Simulation summary

With harmonic transition-state theory on RPBE//rev-vdW-DF2, we obtain for the H$_{2}$O* → OH* + H* step on the (0001) facet of Ru precovered with 0.6 p-cymene per nm² (1.59 nm² cell, cymene: p-cymene) (remark: any barrier to entering the layer is left out) a common logarithm of the reaction probability per surface collision from the gas phase at 300 °C, layer blocking not included of -7.3. Calculations on the reaction MoOF4* → MoOF3* + F* on Mo(110) precovered with 10.7 CO per nm² (1.12 nm² cell) with harmonic transition-state theory on r2SCAN+rVV10//rev-vdW-DF2 (remark: the same calculation in rev-vdW-DF2 missed its lab check on clean surfaces' barriers; any barrier to entering the layer is left out; may be too fast, as any rise to the separated fragments isn't counted) yield a common logarithm of the reaction probability per surface collision from the gas phase at 300 °C, layer blocking not included of 0.0. Calculations on MoF$_{6}$* → MoF$_{5}$* + F* on Mo-precovered, Si-terminated tetragonal MoSi$_{2}$(112) (19.4 Mo/nm²) (1.24 nm² cell) with harmonic transition-state theory on RPBE//rev-vdW-DF2 (remark: may be too fast, as any rise to the separated fragments isn't counted; further bonds break past the saddle) yield a log10 of the probability of reaction per surface impingement from the gas at 300 °C of 0.0. With harmonic transition-state theory on RPBE//rev-vdW-DF2, we obtain for the Si$_{2}$Cl$_{6}$* → 2 SiCl$_{3}$* reaction on the silicon-terminated (111) surface of the C54 polymorph of TiSi$_{2}$ carrying 1.7 C$_{6}$H$_{6}$ nm⁻² (1.82 nm² cell) (remark: only an estimate, as no saddle converged; may be too fast, as any rise to the separated fragments isn't counted) a common logarithm of the reaction probability per surface collision from the gas phase at 300 °C, layer blocking not included of -19.9. With harmonic transition-state theory on rev-vdW-DF2, we obtain for the dissociation of adsorbed CH$_{3}$CH(CH$_{3}$)OH into adsorbed CH$_{3}$CH(CH$_{2}$)OH and H on Cl-precovered Rh(111) (6.0 Cl atoms per nm²) (1.01 nm² cell) (remark: this method missed its lab check on clean surfaces' barriers; any barrier to entering the layer is left out; may be too fast, as any rise to the separated fragments isn't counted) a common logarithm of the reaction probability per surface collision from the gas phase at 300 °C, layer blocking not included of -4.2. Calculations on the breakup of surface-bound IrCl(CO)$_{3}$ into adsorbed IrCl(CO)$_{2}$ and CO fragments on the (111) face of iridium already carrying 5.8 NH per square nanometer (1.03 nm² cell) with harmonic transition-state theory on RPBE//rev-vdW-DF2 (remark: the layer rearranges into a higher form than its reference, and a lower one may exist; may be too fast, as any rise to the separated fragments isn't counted) yield a common logarithm of the reaction probability per surface collision from the gas phase at 300 °C, layer blocking not included of -2.8. With harmonic transition-state theory on rev-vdW-DF2, we obtain for the reaction NiCp(NO)* → Ni(cyclo[CCHCHCHCH])(NO)* + H* on Ni-terminated δ-Ni2Si(100) (axes b < a < c) precovered with 2.9 N(CH3)2 per nm² (1.05 nm² cell) (remark: this method missed its lab check on clean surfaces' barriers; the surface itself rearranges; may be too fast, as any rise to the separated fragments isn't counted) a common logarithm of the reaction probability per surface collision from the gas phase at 300 °C, layer blocking not included of 0.0. With harmonic transition-state theory on optB88-vdW//rev-vdW-DF2, we obtain for SiH$_{3}$N(CH$_{3}$)$_{2}$* dissociation to SiH$_{2}$N(CH$_{3}$)$_{2}$* + H* on the (10$\bar{1}$2) face of Si-terminated TaSi$_{2}$ carrying 7.9 CH$_{3}$ per nm² (1.53 nm² cell) (remark: the same calculation in rev-vdW-DF2 missed its lab check on clean surfaces' barriers; the layer has a lower arrangement that the search missed; the surface itself rearranges; may be too fast, as any rise to the separated fragments isn't counted) a common logarithm of the reaction probability per surface collision from the gas phase at 300 °C, layer blocking not included of -11.1. With harmonic transition-state theory on r2SCAN+rVV10//rev-vdW-DF2, we obtain for the dissociation of Ni(CH$_{2}$CHCH$_{2}$)$_{2}$* into Ni(CH$_{2}$CHCH$_{2}$)* and CH$_{2}$CHCH$_{2}$* on the Si-terminated NiSi$_{2}$(111) slab precovered by CH$_{2}$CHCH$_{2}$ at 5.2 per nm² (1.15 nm² cell) (remark: the same calculation in rev-vdW-DF2 missed its lab check on clean surfaces' barriers; the layer has a lower arrangement that the search missed; the layer rearranges into a higher form than its reference, and a lower one may exist; the search may have missed a lower arrangement of the layer; any barrier to entering the layer is left out; may be too fast, as any rise to the separated fragments isn't counted) a common logarithm of the reaction probability per surface collision from the gas phase at 300 °C, layer blocking not included of -6.9. With harmonic transition-state theory on optB88-vdW//rev-vdW-DF2, we obtain for adsorbed SiH$_{3}$CH$_{3}$ → adsorbed SiH$_{2}$CH$_{3}$ + adsorbed H on Co/Si-terminated CoSi(100) bearing 3.2 Me-amd ligands per nm² (1.56 nm² cell, Me-amd: N,N'-dimethylacetamidinate) (remark: the same calculation in rev-vdW-DF2 missed its lab check on clean surfaces' barriers; the layer has a lower arrangement that the search missed) a common logarithm of the reaction probability per surface collision from the gas phase at 300 °C, layer blocking not included of -6.2. With harmonic transition-state theory on RPBE//rev-vdW-DF2, we obtain for H loss from adsorbed SiH$_{3}$CH$_{3}$ to give SiH$_{2}$CH$_{3}$* and H* on the Ni/Si termination of NiSi(111) after preadsorption of 8.6 CO/nm² (1.16 nm² cell) (remark: the surface itself rearranges) a common logarithm of the reaction probability per surface collision from the gas phase at 300 °C, layer blocking not included of -19.7. With harmonic transition-state theory on optB88-vdW//rev-vdW-DF2, we obtain for the reaction Ni(Me-amd)2* → Ni(Me-amd)* + Me-amd* on Al/Ni-terminated NiAl(110) precovered with 12.2 Al per nm² (1.64 nm² cell, Me-amd: N,N'-dimethylacetamidinate) (remark: the same calculation in rev-vdW-DF2 missed its lab check on clean surfaces' barriers; the barrier may be far too high, as the top wasn't joined to the reactant; no saddle, as the path falls straight to the products; may be too fast, as any rise to the separated fragments isn't counted; further bonds break past the saddle) a log10 of the probability of reaction per surface impingement from the gas at 300 °C of 0.0. Calculations on the reaction Al(N(CH3)2)2(EtCp)* → Al(N(CH3)2)(EtCp)* + N(CH3)2* on Al/Ru-terminated RuAl(110) with harmonic transition-state theory on rev-vdW-DF2 (remark: this method missed its lab check on barriers) yield a log10 of the probability of reaction per surface impingement from the gas at 300 °C of 0.0. Calculations on PtCl2(CO)2* scission to PtCl(CO)2* + Cl* on Si-terminated PtSi (011) (axis convention b < a < c) precovered by 5.7 I nm⁻² (A = 1.58 nm²) with harmonic transition-state theory on r2SCAN+rVV10//rev-vdW-DF2 (remark: the same calculation in rev-vdW-DF2 missed its lab check on clean surfaces' barriers; the barrier may be far too high, as the top wasn't joined to the reactant; any barrier to entering the layer is left out; no saddle, as the path falls straight to the products; may be too fast, as any rise to the separated fragments isn't counted) yield a common logarithm of the reaction probability per surface collision from the gas phase at 300 °C, layer blocking not included of -5.7. With harmonic transition-state theory on rev-vdW-DF2, we obtain for the surface reaction SiH$_{2}$I$_{2}$* → SiH$_{2}$I* + I* on CsCl-type RuSi (110), Ru/Si-terminated, carrying 12.3 O per nm² beforehand (0.97 nm² cell) (remark: this method missed its lab check on clean surfaces' barriers; the layer has a lower arrangement that the search missed; the surface itself rearranges; counts from the reactant's rearranged layer; the search may have missed a lower arrangement of the layer; may include a further rebuilding of the surface) a common logarithm of the reaction probability per surface collision from the gas phase at 300 °C, layer blocking not included of -11.4. With harmonic transition-state theory on RPBE//rev-vdW-DF2, we obtain for the decomposition of SiCl$_{4}$* to SiCl$_{3}$* + Cl* over silicon-terminated NbSi$_{2}$(10$\bar{1}$2) with preadsorbed iodine (5.2 atoms/nm²) (1.53 nm² cell) (remark: the surface itself rearranges; may be too fast, as any rise to the separated fragments isn't counted) a common logarithm of the reaction probability per surface collision from the gas phase at 300 °C, layer blocking not included of -24.8. With harmonic transition-state theory on r2SCAN+rVV10//rev-vdW-DF2, we obtain for the reaction AlI3* → AlI2* + I* on Al-terminated γ-TiAl(110) precovered with 4.4 N(CH3)2 per nm² (1.37 nm² cell) (remark: the same calculation in rev-vdW-DF2 missed its lab check on clean surfaces' barriers; the saddle has no imaginary mode on a rigid slab; the layer rearranges into a higher form than its reference, and a lower one may exist; any barrier to entering the layer is left out; the slab's lower magnetic state isn't used; may be too fast, as any rise to the separated fragments isn't counted) a common logarithm of the reaction probability per surface collision from the gas phase at 300 °C, layer blocking not included of -7.2.